MgTiAuZn [F-43m] was studied in r2SCAN, where its reflectance (450 nm) equals 44 %, its reflectance (550 nm) equals 45 %, its reflectance (633 nm) equals 52 % and its reflectance (650 nm) equals 52 %.
Within r2SCAN, ScZn4Al intermetallic [C2/m] is found to have a reflectance (450 nm) of 58 %, a reflectance (550 nm) of 60 %, a reflectance (633 nm) of 60 % and a reflectance (650 nm) of 60 %.
Sc4MgC2S [P-6m2] was studied in r2SCAN, where its reflectance (450 nm) equals 37 %, its reflectance (550 nm) equals 40 %, its reflectance (633 nm) equals 38 % and its reflectance (650 nm) equals 38 %.
Within r2SCAN, the lead americium oxide PbAm2O2 [I4/mmm] is found to have a reflectance (450 nm) of 24 %, a reflectance (550 nm) of 50 %, a reflectance (633 nm) of 56 % and a reflectance (650 nm) of 56 %.
Within r2SCAN, the strontium copper germanide SrCuGe [Imm2] is found to have a reflectance (450 nm) of 50 %, a reflectance (550 nm) of 47 %, a reflectance (633 nm) of 47 % and a reflectance (650 nm) of 48 %.
Zn11AlSn intermetallic [C2/m] was studied in r2SCAN, where its reflectance (450 nm) equals 87 %, its reflectance (550 nm) equals 87 %, its reflectance (633 nm) equals 87 % and its reflectance (650 nm) equals 87 %.
SrRhBi2 intermetallic [P4/nmm] was studied in r2SCAN+rVV10, where its reflectance (450 nm) equals 43 %, its reflectance (550 nm) equals 57 %, its reflectance (633 nm) equals 62 % and its reflectance (650 nm) equals 61 %.
Within r2SCAN, Ti3Mn2 intermetallic [P4/mmm] is found to have a reflectance (450 nm) of 49 %, a reflectance (550 nm) of 47 %, a reflectance (633 nm) of 47 % and a reflectance (650 nm) of 48 %.
the barium indium germanide BaInGe [P3m1] was studied in r2SCAN, where its reflectance (450 nm) equals 42 %, its reflectance (550 nm) equals 39 %, its reflectance (633 nm) equals 45 % and its reflectance (650 nm) equals 45 %.
the palladium silver arsenide Pd7AgAs2 [I4/mmm] was studied in r2SCAN, where its reflectance (450 nm) equals 51 %, its reflectance (550 nm) equals 52 %, its reflectance (633 nm) equals 55 % and its reflectance (650 nm) equals 55 %.
SrAu4Zn2Al intermetallic [R-3m] was studied in r2SCAN, where its reflectance (450 nm) equals 69 %, its reflectance (550 nm) equals 65 %, its reflectance (633 nm) equals 70 % and its reflectance (650 nm) equals 71 %.
Within r2SCAN, Mg6AgGa2 intermetallic [C2/m] is found to have a reflectance (450 nm) of 84 %, a reflectance (550 nm) of 82 %, a reflectance (633 nm) of 80 % and a reflectance (650 nm) of 80 %.